Simulation summary

crystal	case	functional	remark	result
CH₃C(CH₃)NH(ads) on TiN(100) with N/Ti termination	-	rev-vdW-DF2	this method missed its lab check	adsorption energy ΔE_ads (exothermic negative) -1.04 eV; E_f [CH₄(g)/NH₃(g)/H₂(g) reference] 2.09 eV
4H-SiC	pair made of a C vacancy defect and Cl substituting for C, 4H polytype, charge +2, spin 1/2, on the quasi-cubic site of C and the quasi-cubic site of C, about C1 symmetry, nucleus: C with 4 Si at 1.88 to 2.01 Å, 4.62 Å from the atom with the most spin	DD-PBE0 on HSE06 geometries	-	¹³C Fermi contact term a 41.2 MHz; axial component b of the carbon-13 hyperfine tensor (A∥ = a + 2b) 5.26 MHz; net unpaired spin inside the atomic Voronoi polyhedron 0.055 electrons